Simulation summary

With r2SCAN ΔSCF on r2SCAN+rVV10 geometries, we obtain for a Co atom (in C11H10Co2O5; bonded to 5 C and Co, and to Ti of the surface) of the adsorbed product of the step CCTBA → CO* + C11H10Co2O5* (CCTBA dissociates at its Co-C bond) on pristine TiN(100) (adsorbed at a surface density of 0.86 × 10¹⁴ per cm²) (remark: its lab check passed, but had no case like this; its calibration, in a metal, may not carry over; the product may have lower forms; less sure for a transition metal in a compound) a Co 2p3/2 BE (vs. E_F, one-point calibration to experiment) of 780.10 eV.
With HSE06 on r2SCAN+rVV10 geometries, we obtain for polar orthorhombic (Pca21) Hf₀.₅Zr₀.₅O₂ with Ge on 6.25% of the cation sites and Ce on 6.25% of the cation sites (fully relaxed, one Hf₁₄Zr₁₄Ge₂Ce₂O₆₄ SQS, uniform switching through the tetragonal P4_2/nmc structure) (remark: not checked against measurements; the path passes a structure below both polar states; probably an upper bound) an activation barrier for ferroelectric switching of 7.5 meV per formula unit.
Calculations on the Au_{Si}-Sb_{Si} complex in elemental silicon-I (charge +1, spin 1/2, about Cs symmetry, nucleus: Si with 4 Si at 2.34 to 2.36 Å, 3.75 Å from the atom with the most spin) with hybrid DFT (HSE06) (remark: the ground state is unsure; the isotropic part lacks core polarization) yield a smallest-magnitude principal value of the ²⁹Si hyperfine tensor of -10.2 MHz, a median-magnitude eigenvalue of A(²⁹Si) of -10.5 MHz and a ²⁹Si principal hyperfine coupling constant of largest magnitude of -22.4 MHz.
Calculations on an ordered alloy with Pt substituting for 1 of 16 Ru atoms in elemental ruthenium (#194) (neutral Ru₁₅Pt supercell, space group P-6m2, uniaxial tension along [0001], all other stress components relaxed) with DFT-PBEsol yield a true stress at 1% tensile strain of 5.88 GPa, a true stress at 2.5% tensile strain of 14.1 GPa, a true stress at 5% tensile strain of 26.2 GPa, a true stress at 7.5% tensile strain of 35.8 GPa, a true stress at 8.8% tensile strain of 39.1 GPa and a true stress at 9.4% tensile strain of 40.3 GPa.
Calculations on the 36 Ga atoms in amorphous In-Ga-Zn-O (In:Ga:Zn = 2:3:1) (defect-free, melt-quenched sample 8) with LAK on r2SCAN geometries (remark: such values missed their lab check; a learned potential made the glass) yield an average magnitude of the ⁷¹Ga quadrupole coupling constant C_Q over all Ga atoms of 16.9 MHz, a mean absolute ⁷¹Ga quadrupolar coupling constant C_Q over the 20 sites coordinated by 4 O atoms of 16.9 MHz and a mean absolute ⁷¹Ga quadrupolar coupling constant C_Q over the 16 sites coordinated by 5 O atoms of 16.9 MHz.
With r2SCAN-D4//rev-vdW-DF2, we obtain for solid Ni(C7H18P2)2 (C7H18P2 has SMILES CP(C)CCCP(C)C) (molecular crystal, space group C2/c, 2 formula units per primitive cell) (remark: the same calculation in rev-vdW-DF2 missed its lab check on differences between like compounds) a ΔE_sub (static, no vibrations) of 106.6 kJ/mol, a Δ_subH at 298 K (approximated by static Δ_subE − 2RT) of 101.7 kJ/mol and a D4 London dispersion contribution to the sublimation energy (no vibrations) of 81.4 kJ/mol.
Calculations on an Os_{Ga} center in zinc-blende gallium monophosphide (spin magnetic moments of 2 and 3 μB in charge states -1 and -2, respectively) with DD-r2SCAN (remark: the spin is unsure; such values missed their lab check) yield a vertical photoluminescence energy for electron capture at charge -1 of 0.23 eV, a vertical optical transition energy for electron ionization at q = -2 of 0.54 eV, an E_em^vert (h⁺ capture, initial q = -2) of 1.82 eV and a Franck-Condon photoionization energy for hole release from charge -1 of 2.13 eV.
With G0W0@ωB97X-D3(BJ)//ωB97X-D3(BJ), we obtain for gaseous SeMe(SH) (name: methyl(sulfanyl)selenium) a binding energy of occupied level 1, counted from the highest, with levels of like energy grouped of 8.9 eV, a binding energy of occupied level 2, counted from the highest, with levels of like energy grouped of 9.7 eV, a binding energy of occupied level 3, counted from the highest, with levels of like energy grouped of 11.6 eV, a binding energy of occupied level 4, counted from the highest, with levels of like energy grouped of 12.7 eV, a binding energy of occupied level 5, counted from the highest, with levels of like energy grouped of 14.2 eV and a binding energy of occupied level 6, counted from the highest, with levels of like energy grouped of 15.2 eV.
With r2SCAN with half a core hole, we obtain for an O atom (neighbours Ga at 1.92 Å (which has 5 O), In at 2.09 Å (5 O), In at 2.18 Å (6 O)) in amorphous In-Ga mixed oxide with a molar In-to-Ga ratio of 2:1 (quenched, defect-free, sample ID 4, 1 eV broadening applied, energy calibrant: measured ZnO peak) (remark: not checked against measurements; a learned potential made the glass) a maximum cross-section σ_max of the 1st of 2 O K-edge absorption peaks of 0.78 Mb and a σ_peak (O K-edge, 2nd of 2 peaks) of 1.26 Mb.
With binary-encounter-Bethe (BEB) theory on Hartree-Fock orbitals with an ωB97M-V threshold, we obtain for gaseous W(O)H2 (name: dihydridooxotungsten) (remark: not checked against measurements) a total electron ionization cross section at 10 eV of 0.0249 Å².
Calculations on interstitial O near the Al₂O₃/Al₀.₂₅Ga₀.₇₅N(0001) interface (5.9 Å into the Al0.25Ga0.75N from interface 1, the Ga face, (0001), of Al0.25Ga0.75N against Al2O3, bonded to 1 Al + 3 Ga at charge +2, bonded to 1 Al + 2 Ga at charge -2) with HISS (remark: one site in one model; shallow levels aren't counted; includes a wider rearrangement of the stack; the defect moves or rebonds away from this site; its depth differs with its charge) yield a thermodynamically stable charge state for E_F at the Al₀.₂₅Ga₀.₇₅N valence band maximum of 2 e and a stable charge state at the CBM of Al₀.₂₅Ga₀.₇₅N of -2 e.
With ωB97M-V/SMD//B3LYP-D4, we obtain for the aqueous cleavage of the Ti-N bond of Ti(NH2)3-NHTi(NH2)3 (a cluster model of a nitrogen-rich nitride of Ti) by H2O2 (keeping its O-O bond) (microsolvated by 3 extra waters, 1 mol/L etchant, metal binds the entering ligand first) (remark: this method missed its lab check; the metal has fewer neighbors than in many solids, so may react far more easily than its film; the metal may hold too few waters; ωB97M-V's barriers on metals are below measured ones; forms with a further bridge, which can be much lower, were left out) a gas-phase electronic component of the free-energy barrier at 25 °C of 55.0 kJ/mol, a solvation part of ΔG_act (continuum model, T = 25 °C) of -19.3 kJ/mol, a ZPE contribution to ΔG‡ at 25 °C of -3.1 kJ/mol, a ΔH‡_thermal (25 °C, excl. ZPE) of -0.8 kJ/mol and an entropy term (-TΔS) of the free energy barrier at 25 °C of -0.7 kJ/mol.
Calculations on Ce on In's site in InAlP2 (P-4m2) (with the pure elements as reservoirs) with hybrid DFT (HSE06) (remark: a hybrid suits this metal reservoir poorly; not checked against measurements) yield a midgap formation energy of -1.39 eV, a ground-state defect charge for E_F − E_V = E_g/2 of 0.00 e and a formation energy at the VBM for charge state 0 of -1.39 eV.
Calculations on aqueous [PtCl(OH)2(H2O)]⁻ (square planar, singlet) with B3LYP-D4/C-PCM with no outer waters yield a bond distance d(O–H) for the H with the most positive atomic charge of 0.973 Å, an E_ZPE of 136.3 kJ/mol and a coordination number of Pt of 4.
Calculations on InAlP₂ (P-4m2) doped with beryllium to 6.8×10²⁰ cm⁻³ (6.25% of the indium sites) (ordered alloy supercell, periodic charge-neutral doping, pristine r2SCAN lattice constants, SOC not included) with LAK on r2SCAN geometries (remark: not checked against measurements) yield a depth of the Fermi level below the VBM (pristine host, same hole density, compensating jellium) of 0.199 eV.
Calculations on the ligand-exchange reaction SiH(N(CH₃)₂)3 + BH₃ → SiH₂(N(CH₃)₂)2 + BH₂N(CH₃)₂ in the gas phase with ωB97X-D3(BJ) yield a ΔS‡ (298 K, 1 bar, singlet path, vs. separated reactants) of -161.0 J/(mol K) and a ΔZPVE from the separated reactants to the singlet TS of 17.6 kJ/mol.